According to DD-PBE0 on HSE06 geometries, Rh on Zr's site in monoclinic ZrO2 [P21/c] (charge 0, spin 1/2, about C1 symmetry, nucleus: Zr with 7 O at 2.06 to 2.28 Å, 3.41 Å from the atom with the most spin) (remark: not checked against measurements) has a ⁹¹Zr nuclear quadrupole coupling constant (NQCC) of -22.5 MHz.
At the r²SCAN on HSE06 geometries level, substitutional C on the O site complexed with substitutional W on the Hf site (CO–WHf) in ordered Hf0.5Zr0.5O2 [Pc] (polar orthorhombic phase, Hf and Zr in alternate (001) planes, charge -1, spin 1/2, on the O site with 1 Hf and 2 Zr at a mean 2.11 Å, about C1 symmetry, nucleus: Zr with 6 O at 2.05 to 2.25 Å and 1 C at 2.22 Å, 3.17 Å from the atom with the most spin) (remark: not checked against measurements) shows a ⁹¹Zr nuclear quadrupole coupling constant (NQCC) of 30.9 MHz.